DFT results

Zn4B6O13 (space group I-43m) / r2SCAN (remark: signs depend on the cell's orientation) / piezoelectric tensor component e14 -0.16 C/m2
AgGaTeSe (space group Cc) / r2SCAN+rVV10 and r2SCAN (remark: signs depend on the cell's orientation) / piezoelectric tensor component e11 -0.04 C/m2 / piezoelectric tensor component e12 0.07 C/m2 / piezoelectric tensor component e13 0.05 C/m2 / piezoelectric tensor component e15 -0.19 C/m2 / piezoelectric tensor component e24 0.17 C/m2 / piezoelectric tensor component e26 0.04 C/m2
Zn4TeSe3 (space group R3m) / r2SCAN+rVV10 and r2SCAN (remark: signs depend on the cell's orientation) / piezoelectric tensor component e15 0.00 C/m2 / piezoelectric tensor component e22 -0.01 C/m2 / piezoelectric tensor component e31 0.03 C/m2 / piezoelectric tensor component e33 0.05 C/m2
Cu2CdGeTeS3 (space group Cm) / r2SCAN (remark: signs depend on the cell's orientation) / piezoelectric tensor component e31 0.06 C/m2 / piezoelectric tensor component e32 -0.10 C/m2 / piezoelectric tensor component e33 0.12 C/m2 / piezoelectric tensor component e35 -0.02 C/m2
Cr4OF11 (space group P1) / r2SCAN+U and HSE06 (remark: signs depend on the cell's orientation) / piezoelectric tensor component e31 -0.03 C/m2 / piezoelectric tensor component e32 -0.03 C/m2 / piezoelectric tensor component e33 -0.01 C/m2 / piezoelectric tensor component e34 0.00 C/m2 / piezoelectric tensor component e35 -0.01 C/m2 / piezoelectric tensor component e36 -0.01 C/m2
Ag2HgSiTe3Se (space group Cm) / r2SCAN+rVV10 and r2SCAN (remark: signs depend on the cell's orientation) / piezoelectric tensor component e11 -0.75 C/m2 / piezoelectric tensor component e12 0.29 C/m2 / piezoelectric tensor component e13 -0.01 C/m2 / piezoelectric tensor component e15 0.15 C/m2 / piezoelectric tensor component e24 -0.16 C/m2 / piezoelectric tensor component e26 0.03 C/m2
Cu2Ga2SeS3 (space group C2) / r2SCAN (remark: signs depend on the cell's orientation) / piezoelectric tensor component e34 0.06 C/m2 / piezoelectric tensor component e36 0.01 C/m2
La2Si2O7 (space group P1) / r2SCAN (remark: signs depend on the cell's orientation) / piezoelectric tensor component e11 0.10 C/m2 / piezoelectric tensor component e12 0.00 C/m2 / piezoelectric tensor component e13 0.16 C/m2 / piezoelectric tensor component e14 -0.06 C/m2 / piezoelectric tensor component e15 0.10 C/m2 / piezoelectric tensor component e16 -0.01 C/m2
CaLaPTe (space group R3m) / r2SCAN+rVV10 and r2SCAN (remark: signs depend on the cell's orientation) / piezoelectric tensor component e15 -0.17 C/m2 / piezoelectric tensor component e22 0.11 C/m2 / piezoelectric tensor component e31 -0.09 C/m2 / piezoelectric tensor component e33 0.12 C/m2
MnGaTaO6 (space group P42nm) / r2SCAN+U and HSE06 (remark: signs depend on the cell's orientation) / piezoelectric tensor component e15 -0.40 C/m2 / piezoelectric tensor component e31 -0.34 C/m2 / piezoelectric tensor component e33 0.13 C/m2
PtSi3P2 (space group P1) / r2SCAN (remark: signs depend on the cell's orientation) / piezoelectric tensor component e11 0.02 C/m2 / piezoelectric tensor component e12 -0.03 C/m2 / piezoelectric tensor component e13 0.04 C/m2 / piezoelectric tensor component e14 0.01 C/m2 / piezoelectric tensor component e15 0.03 C/m2 / piezoelectric tensor component e16 -0.13 C/m2
La2NTeF (space group I-4m2) / r2SCAN (remark: signs depend on the cell's orientation) / piezoelectric tensor component e15 0.62 C/m2 / piezoelectric tensor component e31 -0.15 C/m2
MnIn2GaO6 (space group P1) / r2SCAN+U and HSE06 (remark: signs depend on the cell's orientation) / piezoelectric tensor component e11 -0.33 C/m2 / piezoelectric tensor component e12 0.15 C/m2 / piezoelectric tensor component e13 -0.24 C/m2 / piezoelectric tensor component e14 0.07 C/m2 / piezoelectric tensor component e15 -0.26 C/m2 / piezoelectric tensor component e16 -0.11 C/m2
Mo2Te3Se (space group P3m1) / r2SCAN+rVV10 and r2SCAN (remark: signs depend on the cell's orientation) / piezoelectric tensor component e15 0.02 C/m2 / piezoelectric tensor component e22 0.03 C/m2 / piezoelectric tensor component e31 0.03 C/m2 / piezoelectric tensor component e33 0.19 C/m2
NaVO2F2 (space group P21) / r2SCAN (remark: signs depend on the cell's orientation) / piezoelectric tensor component e34 0.06 C/m2 / piezoelectric tensor component e36 0.00 C/m2
Cu2MnSiS4 (space group I-42m) / r2SCAN and PBEsol+U (remark: signs depend on the cell's orientation) / piezoelectric tensor component e14 -0.13 C/m2 / piezoelectric tensor component e36 -0.22 C/m2
AgZnInSe3 (space group Cm) / r2SCAN+rVV10 and r2SCAN (remark: signs depend on the cell's orientation) / piezoelectric tensor component e31 -0.07 C/m2 / piezoelectric tensor component e32 0.11 C/m2 / piezoelectric tensor component e33 -0.10 C/m2 / piezoelectric tensor component e35 -0.11 C/m2
Sr3GeO5 (space group P-43m) / r2SCAN (remark: signs depend on the cell's orientation) / piezoelectric tensor component e14 0.73 C/m2
silver aluminium sulfide (AgAlS2) (space group P3m1) / r2SCAN (remark: signs depend on the cell's orientation) / piezoelectric tensor component e15 0.37 C/m2 / piezoelectric tensor component e22 -1.43 C/m2 / piezoelectric tensor component e31 0.05 C/m2 / piezoelectric tensor component e33 -0.45 C/m2
Y3AlVS7 (space group P63) / r2SCAN and HSE06 (remark: signs depend on the cell's orientation) / piezoelectric tensor component e14 0.03 C/m2 / piezoelectric tensor component e15 0.11 C/m2 / piezoelectric tensor component e31 -0.15 C/m2 / piezoelectric tensor component e33 -0.79 C/m2
Ca2VO3(AsO4) (space group Cm) / r2SCAN (remark: signs depend on the cell's orientation) / piezoelectric tensor component e11 -0.17 C/m2 / piezoelectric tensor component e12 0.03 C/m2 / piezoelectric tensor component e13 0.01 C/m2 / piezoelectric tensor component e15 0.08 C/m2 / piezoelectric tensor component e24 -0.09 C/m2 / piezoelectric tensor component e26 -0.07 C/m2
MgBeTe2 (space group I-42d) / r2SCAN+rVV10 and r2SCAN (remark: signs depend on the cell's orientation) / piezoelectric tensor component e14 0.02 C/m2 / piezoelectric tensor component e36 0.08 C/m2
Be2SeS (space group I-42d) / r2SCAN (remark: signs depend on the cell's orientation) / piezoelectric tensor component e14 0.25 C/m2 / piezoelectric tensor component e36 0.25 C/m2
RbGeI3 (space group P212121) / r2SCAN+rVV10 and r2SCAN (remark: signs depend on the cell's orientation) / piezoelectric tensor component e14 0.11 C/m2 / piezoelectric tensor component e25 0.00 C/m2 / piezoelectric tensor component e36 -0.04 C/m2
alpha-bismuth triborate (space group C2) / r2SCAN (remark: signs depend on the cell's orientation) / piezoelectric tensor component e14 -0.13 C/m2 / piezoelectric tensor component e16 -0.72 C/m2 / piezoelectric tensor component e21 -0.84 C/m2 / piezoelectric tensor component e22 -0.75 C/m2 / piezoelectric tensor component e23 -0.51 C/m2 / piezoelectric tensor component e25 0.14 C/m2
SrLaCoO4 (space group I4mm) / r2SCAN+U (remark: signs depend on the cell's orientation) / piezoelectric tensor component e15 0.16 C/m2 / piezoelectric tensor component e31 0.31 C/m2 / piezoelectric tensor component e33 -1.07 C/m2
BaLuCuFeO5 (space group P4mm) / r2SCAN+U and HSE06 (remark: signs depend on the cell's orientation) / piezoelectric tensor component e15 0.46 C/m2 / piezoelectric tensor component e31 0.17 C/m2 / piezoelectric tensor component e33 2.32 C/m2
Ag2CdSiSeS3 (space group Cm) / r2SCAN (remark: signs depend on the cell's orientation) / piezoelectric tensor component e11 0.01 C/m2 / piezoelectric tensor component e12 0.08 C/m2 / piezoelectric tensor component e13 0.05 C/m2 / piezoelectric tensor component e15 0.31 C/m2 / piezoelectric tensor component e24 -0.30 C/m2 / piezoelectric tensor component e26 0.00 C/m2
ZrSiTe4 (space group Cmc21) / r2SCAN+rVV10 and r2SCAN (remark: signs depend on the cell's orientation) / piezoelectric tensor component e15 0.10 C/m2 / piezoelectric tensor component e24 0.27 C/m2 / piezoelectric tensor component e31 -0.10 C/m2 / piezoelectric tensor component e32 0.27 C/m2 / piezoelectric tensor component e33 0.30 C/m2
Au2In2Se3S (space group C2) / r2SCAN+rVV10 and r2SCAN (remark: signs depend on the cell's orientation) / piezoelectric tensor component e34 -0.18 C/m2 / piezoelectric tensor component e36 -0.02 C/m2
Sr2Cu2TeSF2 (space group P4mm) / r2SCAN (remark: signs depend on the cell's orientation) / piezoelectric tensor component e15 0.05 C/m2 / piezoelectric tensor component e31 0.06 C/m2 / piezoelectric tensor component e33 0.12 C/m2
AgInGeS4 (space group I-4) / r2SCAN (remark: signs depend on the cell's orientation) / piezoelectric tensor component e14 0.24 C/m2 / piezoelectric tensor component e15 -0.04 C/m2 / piezoelectric tensor component e31 -0.07 C/m2 / piezoelectric tensor component e36 0.17 C/m2